Computed values

DFT (PBEsol) gives CsCl-type FeTi (remark: doubtful) a mean Fermi velocity of 4.111 10⁵ m/s. HSE03 gives GaIn2P2Sb (P3m1) a calculated smallest direct gap of 0.587 eV. Measurements on Si (cubic, Fd-3m) find a Debye temperature of 645 K (single crystal). PW91 gives bct silicon (I4/mmm) an elastic Debye temperature of 554.8 K. PBE+U predicts that BiFe2O6Ru (R3) (remark: not the ground state) has a calculated band gap of 0.00 eV. DFT (PBEsol) gives CoNi (P63/mmc) an energy of formation of 0.01 eV per atom. SevenNet-l3i5 (machine-learned potential) gives B2Rh3Zr (P6/mmm) a lowest optical phonon at the zone centre (negative if imaginary) of 59.79 cm⁻¹. r2SCAN meta-GGA gives Ge2Hf3 (P4/mbm) an energy of formation of -0.76 eV per atom. PET-MAD-S 1.6+D3(BJ) (machine-learned potential) predicts that InN6Sc2Y3 (Pm) (remark: without LO-TO splitting) has a top optical phonon of 627 cm⁻¹. DFT (PBE) predicts that a sheet of MoReS4 has a lattice constant a of 3.136 Å, a lattice constant b of 5.558 Å, a mean distance to the nearest neighbour of 2.395 Å, a height between the outermost atoms of 3.276 Å, a shortest distance from S to its first shell of neighbours of 2.379 Å and a longest distance from S to its first shell of neighbours of 2.466 Å. DFT (PBEsol) gives ordered AlP0.5As0.5 (R3m) (-1.5% uniaxial strain along [0001]) a volume of 21.5 Å³ per atom. rev-vdW-DF2 predicts that GeSSeSn (Pm) has a lattice constant a of 4.429 Å, a lattice constant b of 3.939 Å, a lattice constant c of 11.04 Å, a density of 5.215 g/cm³, a mean distance to the nearest neighbour of 2.601 Å and a β of the conventional cell of 90.35 °. DFT-LDA predicts that Co2FePt (Fm-3m) has an energy of formation of 0.10 eV per atom. PBE+D3(BJ) predicts that HfPtSe4 (P2/m) (-3.6% biaxial strain in the (100) plane, other dimensions held) has an energy relative to the unstrained cell of 25.40 meV/atom and a mean in-plane stress, positive in tension of -5.273 GPa. DFT (PBE) gives Fe2Mn (P-3m1) (+1.5% biaxial strain in the (0001) plane) a net moment of 1.70 μB per atom. r2SCAN meta-GGA predicts that MoS8Sn3 (R-3m) (-1.2% biaxial strain in the (0001) plane) has a lattice constant a of 7.308 Å, a lattice constant c of 17.76 Å, a density of 4.296 g/cm³, a mean distance to the nearest neighbour of 2.494 Å, a shortest distance from Sn to its first shell of neighbours of 2.581 Å and a longest distance from Sn to its first shell of neighbours of 2.584 Å. DFT (PBE) predicts that PtSi2Ti (Pmn21) (-3% biaxial strain in the (100) plane) has a lattice constant a of 4.186 Å, a lattice constant b of 5.487 Å, a lattice constant c of 4.957 Å, a density of 8.725 g/cm³, a mean distance to the nearest neighbour of 2.511 Å and a shortest distance from Ti to its first shell of neighbours of 2.538 Å.